DFT results

compound	space group	case	functional	remark	result	measured
V4CrCo3	No. 123	-	PBEsol+DMFT	-	maximum long-time d-shell magnetic moment in the paramagnetic phase 0.800 Bohr magnetons; largest instantaneous d-shell magnetic moment 1.959 Bohr magnetons; m*/m_band 1.915	-
Au2Pb	No. 227	-1.5% biaxial strain in the (001) plane, other dimensions held	HSE06	-	calculated E_g 0.00 eV	unstrained Au2Pb (Fd-3m): band gap = 0 eV (a metal, no gap)
HfVF6	No. 139	-	r2SCANh	-	net spin moment 0.00 μB per atom	-
NbSi	No. 38	-	LDA	doubtful: it includes the strain energy of another functional's geometry	formation energy -0.39 eV atom⁻¹	-
Zn2Cd2SSeTe2	Amm2	-	PBEsol	-	longest center-to-vertex distance in the S coordination polyhedron 2.550 Å	-
Nb5Ir7	Pmm2	at 12 GPa	mTASK	doubtful: the average over energy may be far from the value at the Fermi level itself, and can even change the other way	near-Fermi-level density of states (DOS, window half-width ≈ 0.4 eV) 0.701 states/eV per atom	-
CaCdPH	P63mc	+1% biaxial strain in the (0001) plane	PET-OMat-S (machine-learned potential)	-	strain-induced change in total energy 1.223 meV per atom; mean in-plane stress σ_∥ (positive = tensile) 1.002 GPa	-
Ti2CoAl3	No. 65	-	r2SCAN	-	net spin moment 0.35 μB per atom	-
TiNb3W3Al	No. 146	-0.75% uniaxial strain along [11-20]	MACE-MPA-0 (machine-learned potential)	-	atomic volume 16.8 Å³ per atom	-
InB4AsPSb3	No. 1	-	PBEsol	-	atomic volume 17.8 Å³ per atom	-
CaLaY2Te4	No. 10	-	PET-OMAD-S (machine-learned potential)	-	Hill shear modulus 19.98 GPa; Young's modulus (Voigt–Reuss–Hill average) 53.85 GPa; Poisson's ratio ν_H in the Hill approximation 0.347; polycrystalline P-wave velocity 3.752 km s⁻¹; aggregate shear-wave velocity V_S 1.815 km s⁻¹; Debye temperature from elastic constants 196.2 K	-
LaCuSi	No. 129	-	BEEF-vdW	-	near-Fermi-level density of states (DOS, window half-width ≈ 0.2 eV) 0.592 states/eV per atom	-